potassium aluminum vanadium oxide (K₃AlV₂O₈) [P3̄m1] was studied in DFT-r2SCAN, where its net spin moment equals 0.00 Bohr magnetons per atom. LiSrH3 [P-3m1] was studied in DFT-r2SCAN, where its net spin moment equals 0.00 Bohr magnetons per atom. Within DFT-r2SCAN, cesium lutetium selenide (CsLuSe₂) [R3̄m] is found to have a net spin moment of 0.00 Bohr magnetons per atom. Within DFT-r2SCAN, intermetallic Li₂InAlSn₂ [P4̄m2] is found to have a net spin moment of 0.00 Bohr magnetons per atom. intermetallic TaNi₈ [I4/mmm] was studied in DFT-PBE, where its net spin moment equals 0.14 Bohr magnetons per atom. Within DFT-r2SCAN, ErPd₂Pb Heusler compound (remark: 4f moments left out) is found to have a net spin moment of 0.00 Bohr magnetons per atom. Within DFT-r2SCAN, intermetallic MnFeGa [P6₃/mmc] is found to have a net spin moment of 2.00 Bohr magnetons per atom. Within DFT-PBE, copper magnesium manganese oxide (Cu₃MgMn₄O₁₂) [Im3̄] is found to have a net spin moment of 0.45 Bohr magnetons per atom. Experiment gives Rh2CoSn (phase not stated) a saturation moment per atom of 0.61 μB (4.2 K, at 66 kOe). intermetallic Rh₂CoSn [Fm3̄m] was studied in DFT-PBE, where its net spin moment equals 0.60 Bohr magnetons per atom. BiB₃O₃S₃ [R3] was studied in HSE06+D3, where its net spin moment equals 0.00 Bohr magnetons per atom. Within DFT-r2SCAN, Sc₂BrCl₂ [C2/m] is found to have a net spin moment of 0.00 Bohr magnetons per atom. BaCoO3 [C2/c] was studied in r²SCAN+U, where its net spin moment equals 0.00 Bohr magnetons per atom. Sb2O3 [P42/nmc] was studied in DFT-PBE, where its net spin moment equals 0.00 Bohr magnetons per atom. Within DFT-r2SCAN, barium gallium hydride (BaGa₂H) [P3m1] is found to have a net spin moment of 0.00 Bohr magnetons per atom. NaFeAs [P-62m] was studied in DFT-r2SCAN, where its net spin moment equals 0.00 Bohr magnetons per atom. lanthanum bismuth iodide (La₂BiI) [P6₃/mmc] was studied in DFT-PBE, where its net spin moment equals 0.00 Bohr magnetons per atom.